BEEF-vdW predicts that Pd$_{\mathrm{Rh}}$ in AgRhMg$_{5}$ (space group P4/mmm) (substituted fraction x = 1/4) has a substitution energy of -0.2 eV.

HSEsol predicts that a sheet of Ta$_{2}$MnF$_{12}$ (space group P$\bar{1}$) (1-layer) has a computed band gap of 5.4 eV.

DFT (LDA) predicts that TiNiCo6 (space group Fm-3m) has a magnetic moment of 1.0 μB/atom.

DFT-PBEsol gives In$_{7}$Pd$_{2}$Ca (space group I4/mmm) a volume of 23 Å³/atom.

DFT (r2SCAN) gives Ta$_{2}$MgSe$_{4}$ (space group Pnnm) an elastic Debye temperature of 303.3 K.

hybrid DFT (HSE06) predicts that Si substituting for Ti (site 1 of 2) in gamma-Ti3O5 (space group C2/c) (1 in 12) (remark: doubtful: the cell isn't fully relaxed) has a substitution energy of 1.7 eV.

optB88-vdW gives Ge$_{\mathrm{As}}$ in AlIn$_{3}$P$_{2}$As$_{2}$ (space group Amm2) (substituted fraction x = 1/8) (remark: doubtful: it includes the strain energy of another functional's geometry) a substitution energy of 1.4 eV.

HSE03 predicts that a sheet of NdBr$_{3}$ (space group Cmcm) (1-layer) has an electron affinity of 5.0 eV.

DFT (LDA) gives Mg$_{\mathrm{Ag}}$ (site 1 of 2) in TiCrAgS$_{4}$ (space group P2/m) (substituted fraction x = 1/4) (remark: doubtful: it includes the strain energy of another functional's geometry) a substitution energy of -2.3 eV.

DFT-PBEsol gives As$_{\mathrm{Se}}$ (next to 3 Cu and 1 Ge) in orthorhombic Cu$_{2}$GeSe$_{3}$ (space group Imm2) (substituted fraction x = 1/15) (remark: doubtful: it relaxed to a cell whose proportions differ from the given one's by over 8%) a substitution energy of 0.8 eV.

DFT (r2SCAN) predicts that a (10$\bar{1}$0)-oriented surface of Ni$_{3}$Ti$_{3}$GeSi$_{2}$ (space group P$\bar{6}$2m) (15.8 Å thin film) has a mean distance to the nearest neighbour of 2.401 Å, a distance between the film's outermost nuclei of 14.77 Å and a shortest distance between two atoms of 2.268 Å.

DD-r²SCANH gives As$_{\mathrm{O}}$ (site 2 of 4) in Ta$_{2}$SrO$_{6}$ (space group Pnma) (substituted fraction x = 1/24) a computed gap between filled and empty levels of 2.510 eV, a net spin moment of the cell of 1 μB and a largest spin moment on one atom of 0.426 μB.

DFT-PBEsol gives Al$_{3}$FeMn$_{2}$ (space group P4/mmm) a lattice constant a of 2.834 Å, a lattice constant c of 9.073 Å, a density of 5.623 g/cm³, a mean distance to the nearest neighbour of 2.486 Å and a shortest distance between two atoms of 2.430 Å.

DFT-PBEsol gives the (110) surface of Ir4Rh5Ni (space group P4/mmm) (5.7 Å film) a work function of 5.2 eV.

DD-r²SCANH predicts that I$_{\mathrm{Cl}}$ (site 2 of 2) in Cs$_{4}$Cl$_{3}$Br (space group Cmmm) (substituted fraction x = 1/12) has a computed widest gap near the Fermi level of 7.255 eV and a computed gap between filled and empty levels of 7.255 eV.

hybrid DFT (HSE06) predicts that S$_{\mathrm{Se}}$ (next to 2 Ga and 2 In) in Ga$_{3}$In$_{3}$Se$_{8}$ (space group R$\bar{3}$m) (substituted fraction x = 1/16) has a substitution energy of 0.0 eV.

PBEsol+SOC gives AuUCsTe$_{3}$ (space group Cmcm) a magnetic moment of 0.3 μB/atom.

PET-OMat-S (machine-learned potential) predicts that HfSrSb$_{2}$ (space group R$\bar{3}$m) has a volume of 30 Å³/atom.

DFT-PBEsol gives CsTl2H3F6 (space group C2/m) a density of 4.509 g/cm³, a mean distance to the nearest neighbour of 1.569 Å, a lattice constant a of 7.535 Å, a lattice constant b of 13.08 Å, a lattice constant c of 5.559 Å and a β of the conventional cell of 117.7 °.

MS-B86bl predicts that a neutral Hf vacancy (next to 6 Hf, 2 Ir and 6 Zn) in Hf4IrZn3 (space group Pmmm) (32-atom cell, from the pure elements) (remark: doubtful: it includes the strain energy of another functional's geometry) has a formation energy of 1.6 eV.

DFT (r2SCAN) gives InAl$_{2}$B$_{3}$P$_{3}$Sb$_{3}$ (space group P31m) a formation energy of -0.1 eV/atom.

N12 predicts that the (0001) surface of Ti6Ta2Mo (space group P-3) (8.4 Å film) has a work function of 3.1 eV.

r²SCAN+D3(BJ)-ATM predicts that neutral Si$_{\mathrm{Ga}}$ in Ga$_{2}$CdSiO$_{6}$ (space group P$\bar{3}$m1) (40-atom cell, μ$_{i}$ = μ$_{i}$(pure element)) (remark: doubtful) has a formation energy of -1.2 eV.

HISS predicts that a (10$\bar{1}$0)-oriented surface of Zn$_{6}$HfSc$_{2}$ (space group P6/mmm) (19.3 Å thin film) (remark: doubtful: it includes the strain energy of another functional's geometry) has a surface energy of 1.6 J/m2.